Within GGA-PBEsol, Zr₈N₅ [P-4m2] is found to have a formation enthalpy of -1.53 eV atom⁻¹. A (010)-oriented surface of SnNa₃Sb₃ [P2₁/c] was studied in r²SCAN, where its H₂O adsorption energy ΔE_ads in the molecular state from r2SCAN equals -0.85 eV. Within r²SCAN, a (11-20)-oriented surface of BiLaO₃ [R3c] is found to have an ionization potential of 4.48 eV. Within r²SCAN, Al₂CuLi₂ [R-3m] is found to have a bulk modulus of 70 GPa.